isolated system of one neutral xenon atom and one neutral lutetium atom, lowest electronic state found, classical scattering by the repulsive part of the potential, by centre-of-mass energy by scalar-relativistic CCSD(T) (remark: not checked against measurements; less sure, as one determinant describes the pair poorly) => momentum transfer cross-section σmt at a collision energy of 100 eV 6.05 Å², momentum transfer cross-section σmt at a collision energy of 300 eV 3.75 Å²
isolated system of one neutral krypton atom and one neutral mercury atom, lowest electronic state found, classical scattering by the repulsive part of the potential, by centre-of-mass energy by scalar-relativistic r²SCAN (remark: not checked against measurements) => momentum transfer cross-section σmt at a collision energy of 100 eV 5.32 Å², momentum transfer cross-section σmt at a collision energy of 300 eV 3.40 Å², momentum transfer cross-section σmt at a collision energy of 1000 eV 1.94 Å², momentum transfer cross-section σmt at a collision energy of 3000 eV 1.06 Å²
isolated system of one neutral silicon atom and one neutral lead atom, lowest electronic state found, classical scattering by the repulsive part of the potential, by centre-of-mass energy by scalar-relativistic Hartree-Fock (remark: not checked against measurements) => momentum transfer cross-section σmt at a collision energy of 100 eV 4.28 Å², momentum transfer cross-section σmt at a collision energy of 300 eV 2.63 Å², momentum transfer cross-section σmt at a collision energy of 1000 eV 1.40 Å², momentum transfer cross-section σmt at a collision energy of 3000 eV 0.699 Å²
an isolated pair of neutral Sb and Bi atoms, lowest electronic state found, classical scattering by the repulsive part of the potential, by centre-of-mass energy by scalar-relativistic PBE0 (remark: not checked against measurements) => momentum transfer cross-section σmt at a collision energy of 100 eV 6.10 Å², momentum transfer cross-section σmt at a collision energy of 300 eV 4.02 Å², momentum transfer cross-section σmt at a collision energy of 1000 eV 2.35 Å², momentum transfer cross-section σmt at a collision energy of 3000 eV 1.31 Å²
isolated system of one neutral silicon atom and one neutral bromine atom, lowest electronic state found, classical scattering by the repulsive part of the potential, by centre-of-mass energy by scalar-relativistic MP2 (remark: not checked against measurements) => momentum transfer cross-section σmt at a collision energy of 100 eV 3.67 Å², momentum transfer cross-section σmt at a collision energy of 300 eV 2.06 Å², momentum transfer cross-section σmt at a collision energy of 1000 eV 1.02 Å², momentum transfer cross-section σmt at a collision energy of 3000 eV 0.470 Å²
isolated system of one neutral titanium atom and one neutral zirconium atom, lowest electronic state found, classical scattering by the repulsive part of the potential, by centre-of-mass energy by scalar-relativistic r²SCAN (remark: not checked against measurements) => momentum transfer cross-section σmt at a collision energy of 100 eV 3.86 Å², momentum transfer cross-section σmt at a collision energy of 300 eV 2.43 Å², momentum transfer cross-section σmt at a collision energy of 1000 eV 1.31 Å², momentum transfer cross-section σmt at a collision energy of 3000 eV 0.647 Å²
Rh + Rh system (two neutral atoms in free space), lowest electronic state found, classical scattering by the repulsive part of the potential, by centre-of-mass energy by scalar-relativistic r²SCAN (remark: not checked against measurements) => momentum transfer cross-section σmt at a collision energy of 100 eV 4.57 Å², momentum transfer cross-section σmt at a collision energy of 300 eV 3.04 Å², momentum transfer cross-section σmt at a collision energy of 1000 eV 1.80 Å², momentum transfer cross-section σmt at a collision energy of 3000 eV 0.992 Å²
an isolated pair of neutral N and Tc atoms, lowest electronic state found, classical scattering by the repulsive part of the potential, by centre-of-mass energy by scalar-relativistic ωB97M-V (remark: not checked against measurements) => momentum transfer cross-section σmt at a collision energy of 100 eV 2.38 Å², momentum transfer cross-section σmt at a collision energy of 300 eV 1.50 Å², momentum transfer cross-section σmt at a collision energy of 1000 eV 0.745 Å², momentum transfer cross-section σmt at a collision energy of 3000 eV 0.332 Å²
an isolated pair of neutral Cl and Zr atoms, lowest electronic state found, classical scattering by the repulsive part of the potential, by centre-of-mass energy by scalar-relativistic PBE0 (remark: not checked against measurements) => momentum transfer cross-section σmt at a collision energy of 100 eV 4.06 Å², momentum transfer cross-section σmt at a collision energy of 300 eV 2.44 Å², momentum transfer cross-section σmt at a collision energy of 1000 eV 1.20 Å², momentum transfer cross-section σmt at a collision energy of 3000 eV 0.574 Å²
an isolated pair of neutral Se and Sn atoms, lowest electronic state found, classical scattering by the repulsive part of the potential, by centre-of-mass energy by scalar-relativistic CCSD(T) (remark: not checked against measurements) => momentum transfer cross-section σmt at a collision energy of 100 eV 4.76 Å², momentum transfer cross-section σmt at a collision energy of 300 eV 3.05 Å²
an isolated pair of neutral Si and K atoms, lowest electronic state found, classical scattering by the repulsive part of the potential, by centre-of-mass energy by scalar-relativistic CCSD(T) (remark: not checked against measurements) => momentum transfer cross-section σmt at a collision energy of 100 eV 3.41 Å², momentum transfer cross-section σmt at a collision energy of 300 eV 1.83 Å², momentum transfer cross-section σmt at a collision energy of 1000 eV 0.781 Å², momentum transfer cross-section σmt at a collision energy of 3000 eV 0.334 Å²
isolated system of one neutral manganese atom and one neutral bismuth atom, lowest electronic state found, classical scattering by the repulsive part of the potential, by centre-of-mass energy by scalar-relativistic PBE0 (remark: not checked against measurements) => momentum transfer cross-section σmt at a collision energy of 100 eV 4.96 Å², momentum transfer cross-section σmt at a collision energy of 300 eV 3.08 Å², momentum transfer cross-section σmt at a collision energy of 1000 eV 1.68 Å², momentum transfer cross-section σmt at a collision energy of 3000 eV 0.915 Å²